Simulation summary

| formula | theory | remark | result |
|---|---|---|---|
| amorphous Si0.61Y0.39O1.099N0.471 | r2SCAN with HSE06's shift | a learned potential made the glass | calculated Tauc band gap 4.78 eV; refractive index at a wavelength of 633 nm 1.872 |
| amorphous Bi65Ba35 oxide | r2SCAN+rVV10 | a learned potential made the glass | density (d) 7.047 g/cm3; Young's modulus of elasticity 34.4 GPa; mean cation coordination number 5.00; mean nearest-neighbour bond distance 2.441 angstrom; formation energy -1.80 eV atom⁻¹ |